Computed values

1. CaTi2O5 (Pbam), at 300 K: r2SCAN 50% thermal conductivity accumulation frequency 75 cm^-1, 90% thermal conductivity accumulation frequency 306 cm^-1
2. Ag2B2SeS3 (C2), at 600 K: r2SCAN 50% thermal conductivity accumulation frequency 57 cm^-1, 90% thermal conductivity accumulation frequency 369 cm^-1